Computed values

At the HSE06 level, Co4Ni5In (space group P4/mmm) (remark: doubtful: the cell isn't fully relaxed) shows a volume per atom of 12.6 Å³/atom.

According to r²SCAN+D3(BJ), Rn (space group Im-3m, no. 229) (P = 3 GPa) has a volume per atom of 48.9 Å³/atom.

According to HSE06, Cd3HgS2Te2 (space group Pm) has a volume per atom of 30.3 Å³/atom.

At the HSE06 level, NiCuAl2 (space group P4/mmm, no. 123) (biaxial ε_∥ = -1%, (001) plane) shows a volume per atom of 12.3 Å³/atom.

According to r2SCAN, TiSn (space group P63/mmc) has a volume per atom of 27.0 Å³/atom.

At the MACE-MPA-0 (machine-learned potential) level, MnCo4Pt (space group P2/m, no. 10) shows a volume per atom of 12.4 Å³/atom.

According to BEEF-vdW, CuSnSb2 (space group I-42d, no. 122) has a volume per atom of 31.4 Å³/atom.

At the SevenNet-0 (machine-learned potential) level, La2OsRhSi4 (space group Amm2, no. 38) shows a volume per atom of 19.2 Å³/atom.